First-principles data

formula & case & theory & remark & average bond distance r(Co–F) [Å] & number of H-bonds donated to outer-shell waters & number of hydrogen bonds donated to the solute by outer-shell water molecules \\
\hline
[CoF6]³⁻(aq) & oct., spin mult. 1 & B3LYP-D4/C-PCM with 12 explicit outer waters & a species may have a lower form & 1.871 & 0.00 & 12 \\